DFT results

According to PBEsol on HSE06 geometries, Cd on Sn's site in rutile SnO2 (P42/mnm) (charge -1, spin 1/2, about C2h symmetry, nucleus: Sn with 6 O at 2.01 to 2.08 Å, 3.63 Å from the atom with the most spin, mean of 4 alike) (remark: the isotropic part lacks core polarization) has an isotropic ¹¹⁹Sn hyperfine coupling a of 26.8 MHz and an axial ¹¹⁹Sn hyperfine coupling b (A∥ = a + 2b) of -1.70 MHz. At the DD-PBE0 on HSE06 geometries level, the tin–yttrium complex (Sn<sub>Hf</sub>–Y<sub>Hf</sub>) in monoclinic HfO<sub>2</sub> (charge +1, spin 1, about C1 symmetry, nucleus: Sn with 6 O at 2.00 to 2.13 Å, part of the defect, 4.52 Å from the atom with the most spin) (remark: the isotropic part lacks core polarization) shows an isotropic ¹¹⁹Sn hyperfine coupling a of 49.2 MHz and an axial ¹¹⁹Sn hyperfine coupling b (A∥ = a + 2b) of 2.82 MHz.